Calculated properties

crystal  symmetry  system  method  Drude plasma energy ħω_p [eV]
Zr2Cd  I4/mmm, no. 139  -  r²SCAN, from the optical spectrum  4.15
Pd13Ge2  C2/m  -  r²SCAN, from the optical spectrum  3.65
Zr2Fe3Ge  P63/mmc  -  r²SCAN, from the optical spectrum  2.71
Fe3GaGe2  P6/mmm, no. 191  wavelength: 413, thickness: 10  r²SCAN, from the optical spectrum  2.57
Mn5GeB2  I4/mcm, no. 140  -  r²SCAN, from the optical spectrum  2.51
Mn5B3  I4/mcm, no. 140  -  r²SCAN, from the optical spectrum  2.90
In2As2Te5  P-3m1, no. 164  -  r²SCAN, from the optical spectrum  3.47
Hf2NiGe  P21/m, no. 11  -  r²SCAN, from the optical spectrum  3.64
Ho10Tl3Bi3  P-62m, no. 189  -  r²SCAN+rVV10, from the optical spectrum  1.48
Ni3Cu5  R-3m, no. 166  -  r²SCAN, from the optical spectrum  7.02
TiTe5  Cmcm  -  r²SCAN, from the optical spectrum  2.29
Sc7Ga2Te2  C2/m, no. 12  wavelength: 633, thickness: 10  r²SCAN+rVV10, from the optical spectrum  1.56
D1a WNi4  -  -  r²SCAN, from the optical spectrum  3.29
MgZr4N5  C2/m, no. 12  -  r²SCAN, from the optical spectrum  5.56
Ho5S7  C2/m, no. 12  wavelength: 633, thickness: 10  PBEsol, from the optical spectrum  2.26
Sr7Au5  C2/m  -  r²SCAN+rVV10, from the optical spectrum  2.46
ZrW7  P4/mmm, no. 123  -  r²SCAN, from the optical spectrum  6.17
SrBiMn2O6  I4mm, no. 107  -  r²SCAN, from the optical spectrum  3.29
Ba2InO4  I4/mmm  -  r²SCAN+rVV10, from the optical spectrum  1.59
Zr4SiC3  Cmcm, no. 63  -  r²SCAN, from the optical spectrum  2.43
NbNi8  I4/mmm, no. 139  -  r²SCAN+rVV10, from the optical spectrum  4.19
Sr3Ta4O12  Im-3m, no. 229  -  r²SCAN, from the optical spectrum  3.80
TaWSe4  P-6m2  -  r²SCAN, from the optical spectrum  2.05
Rb3Ga2As2  R-3m, no. 166  -  r²SCAN, from the optical spectrum  2.18